Crystal  Space group  Case  Method  Result
SnPtS2Se2  Pm  +1.2% uniaxial strain along [010]  PBE+D3(BJ)  E(ε) − E(0) 1.033 meV per atom; tension-positive uniaxial stress 1.266 GPa
ZrSiC2  P63mc, no. 186  -3% biaxial strain in the (0001) plane, other dimensions held  PET-OMAD-S (machine-learned potential)  E(ε) − E(0) 28.03 meV per atom; mean in-plane stress σ_∥ (positive = tensile) -12.03 GPa
P  -  two-dimensional crystal, +0.8% biaxial strain in its plane  vdW-DF-C09  E(ε) − E(0) 1.219 meV per atom; avg. in-plane σ_2D (tension > 0) 0.686 N/m
Ti2Pt2GeSi  Pmn21, no. 31  -1% uniaxial strain along [010]  r²SCAN  E(ε) − E(0) 1.068 meV per atom; tension-positive uniaxial stress -2.042 GPa
Hf2ZrTiO8  C222, no. 21  +1.2% biaxial strain in the (001) plane  r2SCAN+D3(BJ)  E(ε) − E(0) 2.326 meV per atom; mean in-plane stress σ_∥ (positive = tensile) 2.317 GPa
SnPtS3Se  P3m1, no. 156  -0.8% biaxial strain in the (0001) plane  optB88-vdW  E(ε) − E(0) 1.536 meV per atom; mean in-plane stress σ_∥ (positive = tensile) -1.388 GPa
Ga2Al3P2As3  Imm2, no. 44  -2% biaxial strain in the (100) plane  GFN1-xTB (tight binding)  E(ε) − E(0) 7.263 meV per atom; mean in-plane stress σ_∥ (positive = tensile) -2.657 GPa
Al2PAs  R3m, no. 160  +1.2% biaxial strain in the (0001) plane  GGA-PBE  E(ε) − E(0) 3.299 meV per atom; mean in-plane stress σ_∥ (positive = tensile) 1.942 GPa